Calculated properties

Within r2SCAN meta-GGA, Ni-for-Ru substitution at the Σ7 [-111] (321) symmetrical tilt GB of RuAl (CsCl prototype) (3.0 solute atoms per nm²) is found to have a nearest-neighbor Ni-Al distance (shortest) of 2.39 Å, a nearest-neighbor Ni-Ru distance (shortest) of 2.74 Å, a q_Bader(Ni solute) of -1.68 e and a segregation-induced normal expansion of the grain boundary, relative to the undecorated boundary of -0.12 Å.